Calculated properties

orthorhombic ZrNb3O8 [No. 65], biaxially strained by +3.6% in the (010) plane | DFT-PBEsol | strain energy per atom 41.45 meV/atom | mean biaxial stress (tension positive) 17.63 GPa
EuGe2-type barium silicide | rSCAN | mean density of states in a window of roughly ±0.2 eV centred on EF 0.293 states/eV per atom | mean Fermi velocity ⟨vF⟩ 5.828 10⁵ m/s